DFT results

We ran PBEsol on pyrite platinum dinitride ([001] axis strained uniaxially by +1.5%) and found that its calculated E_g^dir is 1.646 eV. We ran r2SCAN-L on MgCdZnO3 (P-3m1, trigonal) ([0001] axis strained uniaxially by -1%) and found that its cell volume per atom is 10.7 Å^3/atom. We ran rSCAN on B4PBiSb2 (R3m, rhombohedral) and found that its average electron effective mass is 0.23 m_0. We ran HSE06+D3(BJ) on Sb2As2TeSe5 (Cm, monoclinic) and found that its calculated energy band gap is 0.62 eV. When CdInAsS (R3m, rhombohedral) is calculated with PBEsol, the ΔH_f is -0.39 eV atom⁻¹. We ran r2SCAN+D3(BJ) on rhombohedral dibismuth triselenide (R-3m, rhombohedral) ([11-20] axis strained uniaxially by -1.2%) and found that its strain energy E_s is 0.870 meV atom⁻¹ and its tension-positive uniaxial stress is -0.802 GPa. When Li2BeZnSb2 (P-4m2, tetragonal) is calculated with SOGGA, the hole effective mass m_h* harmonically averaged over directions is 0.148 m_0, the G_VRH is 31.64 GPa, the VRH Young's modulus is 79.03 GPa, the elastic stiffness constant C11 is 99.30 GPa and the elastic stiffness constant C12 is 23.07 GPa. We ran PET-OMat-S (machine-learned potential) on Ga2GeTe (I-42d, tetragonal) (under biaxial strain of +1% in the (001) plane) and found that its lowest optical-branch frequency at the BZ center (negative for an imaginary mode) is 53.49 cm^-1. We ran DD-r2SCANH on Mg2CdZn2Se5 (R3m, rhombohedral) (under biaxial strain of +1.5% in the (0001) plane) and found that its calculated E_g^dir is 2.750 eV. We ran r2SCAN+D3(BJ) on Ca4MgZnP2As2 (Cm, monoclinic) and found that its orientationally averaged electronic relative permittivity ε_r,∞ is 8.098 and its directionally averaged long-wavelength refractive index is 2.846. When WAg2Cu (I4/mmm, tetragonal) (in the unit cell of WRh2Cu) is calculated with vdW-DF2, the DOS within ~0.2 eV of E_F is 0.739 states/eV per atom and the ⟨v_F⟩ is 2.852 10⁵ m/s. We ran HSE06 on LiGeN (P63mc) and found that its calculated E_g^dir is 3.219 eV.